compound	symmetry	case	lab value	theory	remark	ionization potential (IP) [eV]
(110) NiCs2F6 surface	Fm-3m, no. 225	12.5 Å film	-	GGA-PBE	-	7.17
(110) diamond cubic Si surface	-	9.6 Å film, hydrogen-capped	-	GGA-PBEsol	-	4.67
(010) Ge2BiSbTe5 surface	Cm, no. 8	12.3 Å film	-	DFT-LDA	-	4.87
MgZn3O4	Cm	(010) surface, 8.1 Å film	-	GGA-PBEsol	-	5.90
InP	-	(110)-cut slab, about 8 Å thick	-	PBE+D3	-	5.31
(100) SnCdO3 surface	C2/m, no. 12	17.4 Å film	-	GGA-PBE	-	6.82
pyrite-type MgTe2	Pa-3	(111) surface, 12.3 Å film	-	HSE	-	6.06
(11-20) GaScMgO4 surface	R3m, no. 160	6.6 Å film	-	GGA-PBE	-	5.71
(11-20) YLaO3 surface	P3m1, no. 156	3.8 Å film	-	DFT-LDA	-	4.59
InAs	-	(110)-cut slab, about 9 Å thick, with P for the outermost As	-	PBE0@PBE	-	5.82
(001) clinopyroxene MgGeO3 surface	C2/c, no. 15	7.7 Å film	-	GGA-PBE	-	6.41
CdSe	-	(10-10)-cut slab, about 15 Å thick, with Te for the outermost Se	-	GGA-PBE	-	5.08
(11-20) MgPbSe2 surface	R-3m, no. 166	8.1 Å film	-	r²SCAN	-	5.32
Ge4TeSe3	-	sheet	-	HSE06@PBE	-	4.66
(11-20) AlBN2 surface	P3m1, no. 156	4.3 Å film	-	GGA-PBEsol	-	5.00
GaAl4P5	R3m	(11-20) surface, 3.9 Å film	-	HSE03	-	6.32
(010) Al3GaAs3Sb surface	Cm, no. 8	8.1 Å film	-	DFT-LDA	-	5.30
BaSnF4	-	neutral Sn vacancy in a sheet, 24-atom cell	-	GGA-PBEsol	doubtful	5.56
BP	P-6m2, no. 187	free-standing 2D crystal, 1 layer	-	DFT-LDA	-	5.27
Na2LiGa3S3Se3	P31m	(10-10) surface, 5.6 Å film	-	GGA-PBE	doubtful: the cells may differ in a second way, such as a distortion that only some of them made, so their differences needn't come from the stated change	5.36
AlSc2N3	-	(10-10)-cut slab, about 8 Å thick ({211} on the underlying cubic axes), with Lu for the outermost Sc	-	RPBE	-	3.25
(010) Sc4YN5 surface	Immm, no. 71	9.2 Å film	-	GGA-PBE	-	3.39
(001) diamond cubic Sn surface	-	6.5 Å film, hydrogen-capped	-	PBE+D3(BJ)	-	4.91
LiCl	-	(110) film, about 7 Å thick, with Ag for the outermost Li	-	PW91	-	6.07
(100) ordered Hf0.5Ti0.5O2 surface	Pmn21, no. 31	7.8 Å film	-	GGA-PBEsol	-	7.43
Pb3GeSe4	-	sheet	-	vdW-DF-cx	doubtful	4.36
ZrSe2	-	free-standing 2D crystal	-	GGA-PBEsol	-	5.54
Sb4SeSTe4	-	free-standing 2D crystal	-	HSE	doubtful	5.77
(110) zincblende GaAs surface	F-43m, no. 216	4.0 Å film	ionisation energy = 5.49 eV ((110) face, photothreshold)	WC	-	5.15
(11-20) AlBAs2 surface	R3m, no. 160	5.5 Å film	-	HSE	-	4.69
(110) rocksalt LiH surface	-	18.3 Å film	-	PBE+D3	-	4.31
ordered W0.5Mo0.5S2	Pm, no. 6	free-standing 2D crystal, 1 layer	-	HSE06@PBE	-	5.97